Calculated properties

We ran harmonic transition-state theory on optB88-vdW//rev-vdW-DF2 on the reaction Mo(CH2CHCH2)Cp(CO)2* → Mo(CH2CHCH2)Cp(CO)* + CO* on Mo(110) precovered with 1.7 (Cp) per nm² (simulation cell of 1.75 nm² in the surface plane) (remark: the same calculation in rev-vdW-DF2 missed its lab check on clean surfaces' barriers; an adsorbed state may be short-lived; may be too fast, as any rise to the separated fragments isn't counted) and found that its log10 k_f(200 °C) in s⁻¹ is 7.9, its log10 k_f(300 °C) in s⁻¹ is 8.7 and its log10 k_f(400 °C) in s⁻¹ is 9.3.
We ran r²SCAN-D4//ωB97X-D3(BJ) on the process GaCl(PH3)(g) + e⁻ → Ga(PH3)(g) + Cl⁺(g) + 2e⁻ (remark: not checked against measurements) and found that its thermodynamic threshold energy at 0 K is 17.61 eV.